DFT results

* AlB2-type UB2: r2SCAN+D3 U spin moment 0.98 Bohr magnetons
* cubic USi3 in Pm-3m, no. 221: rVV10 U spin moment 0.00 Bohr magnetons
* tetragonal UAs2 in P4/nmm, no. 129: r2SCAN+D4 U spin moment 1.88 Bohr magnetons; vs observed: ordered moment 1.61 μB (for U, neutron diffraction)
* USi2 in I41/amd: r2SCAN+D4 U spin moment 2.11 Bohr magnetons
* cubic UN: r2SCANh U spin moment 1.75 Bohr magnetons; vs observed: ordered moment 0.75 μB (NaCl type, for U, 0 K, neutron diffraction)
* tetragonal U3Si: HSE06+D3 U spin moment 1.15 Bohr magnetons
* UB4 in P4/mbm: optB86b-vdW U spin moment 0.00 Bohr magnetons
* cubic UO in Fm-3m, no. 225: PBE+D3 U spin moment 1.48 Bohr magnetons
* tetragonal URu2Si2 in I4/mmm, no. 139: optB88-vdW U spin moment 1.91 Bohr magnetons; vs observed: ordered moment 0.03 μB (for U, approximate saturation moment)
* cubic UO2 in Fm-3m, no. 225: revTPSS U spin moment 1.67 Bohr magnetons; vs observed: ordered moment 1.8 μB (for U, neutron diffraction)